First-principles data

According to r²SCAN+rVV10, free-standing rs-ZnO(110) (bulk space group Fm-3m, thickness of 10 cation layers) (2×2 cell, with 5 H2O taken up on each face per 51 Å² cell) (remark: not checked against measurements) has an effective coordination number in cation layer 1 (counted from the surface, mean of both faces) of 5.1, an effective coordination number in cation layer 2 (counted from the surface, mean of both faces) of 5.9, an effective coordination number in cation layer 3 (counted from the surface, mean of both faces) of 6.0, an effective coordination number in cation layer 4 (counted from the surface, mean of both faces) of 6.0 and an effective coordination number in cation layer 5 (counted from the surface, mean of both faces) of 6.0.